Simulation summary

bare RuAl(110), N atom (in C4H12N2Si; bonded to 2 C and Si) of reacted SiH2(NMe2)2 (split into C4H12N2Si (on Al and Ru) and 2 × H (on Ru)), coverage 1.00 per nm² by RPBE ΔSCF on r²SCAN+rVV10 geometries (remark: its lab check passed, but had no case like this; other products may be lower) -> core-level N 1s binding energy (from the Fermi level, calibrated to one measured line) 398.25 eV
gaseous Ru(CO)4, name: tetracarbonylruthenium by ωB97M-V//ωB97X-D3(BJ) -> Ru 4d share of the orbital emptied by vertical ionization 78 %, Ru 5s share of the orbital emptied by vertical ionization 8 %, C 2p share of the orbital emptied by vertical ionization 6 %, O 2p share of the orbital emptied by vertical ionization 6 %, root-mean-square radius of the orbital emptied by vertical ionization 1.4 Å
the gas-phase dissociative electron attachment e⁻ + NbF5(OH2) → NbF4(OH2)⁻ (as loosely held pieces) + F by ωB97M-V//ωB97X-D3(BJ) (remark: not checked against measurements) -> thermochemical threshold energy at 0 K 3.94 eV
L10 PdZn by RPBE + Boltzmann transport (remark: the same calculation in r2SCAN missed its lab check) -> phonon-limited resistivity at 373 K (along a) 7.03 μΩ cm, phonon-limited resistivity at 373 K (along c) 3.56 μΩ cm, phonon-limited resistivity at 373 K (averaged over directions) 5.31 μΩ cm
MgCp2 adsorbed on bare Si(100), with buckled dimers (p(2×2)), coverage 0.85 per nm², intact by r²SCAN+rVV10 (remark: partly dissociated, with a bond stretched by over 18%) -> shortest bond from adsorbate Mg to surface Si 2.72 Å, shortest bond from adsorbate C to surface Si 2.04 Å, largest change in Mg-C bond length on adsorption 1.037 Å, largest change in C-C bond length on adsorption -0.053 Å, largest change in C-H bond length on adsorption 0.014 Å
Y-doped antipolar orthorhombic Pbca Hf0.5Zr0.5O2 with 6.25% Y on the cation sites and 1.56% charge-compensating O vacancies on the O sites, clamped to the polar phase's (111) plane at -3% biaxial strain, in its own lowest orientation, one quasi-random Hf15Zr15Y2O63 cell by HSE06 on r²SCAN+rVV10 geometries (remark: not checked against measurements) -> highest filled level relative to the polar Pca21 film's (aligned at the anions) -0.09 eV, lowest empty level relative to the polar Pca21 film's (aligned at the anions) -0.11 eV
elementary step CH2N* + * → CH2* + N* on NiSi2(111) with Si termination by RPBE//rev-vdW-DF2 (remark: not checked against measurements) -> reaction energy (each species adsorbed separately) 1.09 eV
the gas-phase dissociation CF2ClI → CFClI + F by r²SCAN-D4//ωB97X-D3(BJ) (remark: not checked against measurements) -> bond dissociation energy at 0 K 4.67 eV
gas-phase ScH2(OH) fragmenting into ScH(OH) and atomic hydrogen by PBE0-D3(BJ)//ωB97X-D3(BJ) (remark: not checked against measurements) -> bond dissociation energy at 0 K 2.91 eV
metal-insulator-metal stack of monoclinic (010) HfO2 with (001) TiN electrodes, Ti atom (bonded to 1 C at 2.03 Å and 5 N at 2.06 to 2.25 Å; bonded to the added C; in the electrode's outer plane) at C on O's site (2.2 Å into the monoclinic HfO2(010) from the electrode's outer plane) in a stack by LAK ΔSCF on r²SCAN geometries (remark: atoms' shifts narrowly missed their lab check; one small model of the interface; the stack has a lower, rebuilt form; includes a wider rearrangement of the stack) -> core-level Ti 2p3/2 binding energy (from the Fermi level, calibrated to one measured line) 455.32 eV, core-level Ti 2p binding-energy shift (relative to the mean line inside the electrode without the defect) 0.35 eV
amorphous InGaZnO4 of low density (5.53 g/cm³), In atom (bonded to 5 O; 3.73 Å from the defect) at interstitial H (charge -1; as H on metal; nearest metals Zn at 1.7 Å, Zn at 1.7 Å, Ga at 3.3 Å, Zn at 3.5 Å and In at 3.7 Å) by DFT (r2SCAN) (remark: such values missed their lab check, which had only other elements; a learned potential made the glass; usually not the lowest form at this charge; the sign means little, as η is near 1) -> quadrupole coupling C_Q of ¹¹⁵In -157 MHz, field-gradient asymmetry η 0.90
aqueous half-reaction [Cu(C4H13N3)(H2O)2]²⁺ + e⁻ ⇌ [Cu(C4H13N3)(H2O)]⁺ + H2O, ligand, in any protonation state: diethylenetriamine by PBE0-D3(BJ)/SMD//B3LYP-D4 with 12 explicit outer waters (remark: the method's mean absolute error on like measurements is 0.19 V) -> standard reduction potential vs SHE -0.46 V